DFT results

1. one Ti atom on free-standing monolayer 1H-MoSe2 with one Se vacancy in the upper face, where it lands from above: r2SCAN+rVV10 (remark: this method missed its lab check) height above the mid-plane of the sheet 1.83 Å
2. isolated Al atom on substrate-free single-layer h-BN with a 21.8° misorientation tilt boundary of pentagons and heptagons having homonuclear B-B bonds, as adsorbed, bottom-side approach: r2SCAN+rVV10 (remark: this method missed its lab check) height above the mid-plane of the sheet -1.95 Å
3. 1H-WS2 monolayer, free-standing, with one top-side S point vacancy and one Na atom, binding site reached from above the sheet: r2SCAN+rVV10 (remark: this method missed its lab check) height above the mid-plane of the sheet 2.79 Å
4. one Ru atom on free-standing monolayer 1H-MoS2 with one S vacancy in the upper face, at 6% biaxial tension, where it lands from below: r2SCAN+rVV10 (remark: this method missed its lab check) height above the mid-plane of the sheet -1.09 Å
5. single Fe atom on S-deficient freestanding monolayer 1T-SnS2, one S atom removed from the top surface, as adsorbed, bottom-side approach: r2SCAN+rVV10 (remark: this method missed its lab check) height above the mid-plane of the sheet -1.99 Å
6. one tungsten atom on an unsupported GaSe monolayer with one selenium vacancy on the upper side, binding site reached from above the sheet: r2SCAN+rVV10 (remark: this method missed its lab check) height above the mid-plane of the sheet 2.57 Å
7. single Co atom on free-standing monolayer 1H-WSe2 with one Se of the top layer substituted by O, at the minimum-energy position: r2SCAN+rVV10 height above the mid-plane of the sheet 1.20 Å, Bader charge of Co 0.26 e, Hirshfeld spin population of Co, N↑ − N↓ 1.01 μB, net magnetic moment (spin) 1 μB, shortest Co-O distance 1.80 Å, shortest Co-W distance 2.19 Å
8. single Pt atom on free-standing monolayer 1H-MoSe2 with one Se of the top layer substituted by O, binding site reached from above the sheet: r2SCAN+rVV10 (remark: this method missed its lab check) height above the mid-plane of the sheet 2.76 Å
9. one Xe atom on free-standing monolayer h-BN with a ten-atom hole (two fused rings) whose 8 rim atoms each carry one H, at the saddle point for crossing the sheet, with one of the relaxed defect's two inequivalent sides defined as upper: r2SCAN+rVV10 height above the sheet's mid-plane 0.20 Å, lateral distance from the defect center 0.11 Å, Bader charge on Xe 0.03 e, shortest distance between the guest Xe and the H atoms of the sheet 2.75 Å, pore expansion (mean in-plane displacement of the nearest atoms away from the guest) 0.11 Å, largest shift in position of a sheet atom 1.70 Å
10. one rhodium atom on an unsupported InSe monolayer with one selenium vacancy on the upper side, as adsorbed, bottom-side approach: r2SCAN+rVV10 (remark: this method missed its lab check) height above the mid-plane of the sheet -3.37 Å
11. one Ir atom on free-standing monolayer 1H-MoTe2 with O in place of one Te of the upper face, at its deepest site: r2SCAN+rVV10 height above the mid-plane of the sheet -0.65 Å, Bader charge of Ir -0.71 e, Hirshfeld spin population of Ir, N↑ − N↓ 0.03 μB, net magnetic moment (spin) 1 μB, shortest Ir-Mo distance 2.36 Å, shortest Ir-Te distance 2.57 Å
12. one Sc atom on suspended single-layer 1H-WSe2 containing one W vacancy, binding site reached from above the sheet: r2SCAN+rVV10 (remark: this method missed its lab check) height above the mid-plane of the sheet 2.64 Å